First-principles data

Formula	Symmetry	Functional	Transverse elastic wave velocity in the polycrystal [km s⁻¹]	Debye characteristic temperature from elastic data [K]
hexagonal Zr$_{5}$TiN$_{6}$	No. 174	MACE-MPA-0 (machine-learned potential)	3.787	540.0
orthorhombic ordered SrNi$_{2}$Mg$_{1.5}$Zn$_{1.5}$	No. 65	DFT (PBEsol)	2.635	334.9
Cs2IrFCl5	I4mm	DFT (PBEsol)	1.165	126.8
monoclinic MgYRh$_{2}$SnSi	No. 12	PET-OMat-S (machine-learned potential)	2.637	330.6
tetragonal HfSc$_{2}$Ru$_{2}$Ga	No. 139	PET-OMAD-S (machine-learned potential)	2.765	358.0
hexagonal Ti$_{2}$CuAl$_{3}$	No. 194	DFT (PBEsol)	4.590	613.6
tetragonal Sc$_{4}$Hf$_{4}$Bi$_{3}$As	No. 107	PET-OMAD-S (machine-learned potential)	1.783	211.3
rhombohedral Fe$_{6}$Co	No. 166	DFT (PBEsol)	3.411	510.4
orthorhombic RuNi$_{3}$Pt$_{2}$	No. 38	SevenNet-0 (machine-learned potential)	1.987	282.8
orthorhombic Nb$_{2}$Co$_{3}$Ir$_{3}$	No. 69	PET-OMat-S (machine-learned potential)	3.318	457.4
FrAgSnCl4F2	C2	HISS	1.021	109.2
Mg4Ru2AlIn	C2/m	PET-OMat-S (machine-learned potential)	2.494	313.4
monoclinic Ag$_{2}$CdSiS$_{3}$Se	No. 8	DFT (PBEsol)	1.881	224.4
tetragonal CoNiAgAl$_{3}$	No. 139	DFT (r2SCAN)	2.989	423.3
Sr2CaLaTe4	P2/m	hybrid DFT (HSE06)	2.172	219.6
Ag5Pd3Al	Imm2	EAM (force field)	1.923	255.8
tetragonal ordered SrTa$_{0.5}$Nb$_{0.5}$NO$_{2}$	No. 79	MACE-MPA-0+D3(BJ) (machine-learned potential)	3.719	518.5
tetragonal YbScBi$_{4}$O$_{8}$I$_{2}$	No. 139	MACE-MPA-0 (machine-learned potential)	1.881	236.7
Cd2Zn3S2Se3	Imm2	DFT (PBEsol)	2.107	247.1
RhNi4	I4/mmm	DFT (PBEsol)	3.344	497.4
triclinic TaW$_{3}$Co$_{6}$	No. 1	PET-OMat-S (machine-learned potential)	2.209	316.9
orthorhombic Fe$_{12}$GaGe$_{3}$	No. 44	PET-OMat-S (machine-learned potential)	2.828	409.4
monoclinic Cd$_{4}$ZnHgS$_{6}$	No. 8	Stillinger-Weber (force field)	2.609	299.5
Yb2NbAsO8	I-4m2	DFT (r2SCAN)	2.892	408.5
rhombohedral Fe$_{6}$Ga	No. 166	DFT (PBEsol)	3.111	461.2
rhombohedral Pd$_{2}$Ni$_{3}$	No. 166	DFT (PBEsol)	2.842	410.9
orthorhombic MnWFeB$_{2}$	No. 65	SevenNet-l3i5 (machine-learned potential)	3.154	493.8
monoclinic ordered MgAl$_{0.5}$Ga$_{1.5}$GeN$_{4}$	No. 8	PET-OMAD-S (machine-learned potential)	4.200	615.4
monoclinic KIrTeSe	No. 12	MACE-MPA-0 (machine-learned potential)	1.806	202.6
orthorhombic CoPd$_{3}$PtNi$_{4}$	No. 42	PET-OMat-S (machine-learned potential)	2.474	350.9
tetragonal ordered MgS$_{0.75}$Te$_{0.125}$Se$_{0.125}$	No. 121	PET-MAD-S 1.6+D3(BJ) (machine-learned potential)	2.759	320.1
trigonal Fe$_{2}$Co$_{3}$Ge	No. 164	DFT (PBEsol)	3.144	468.7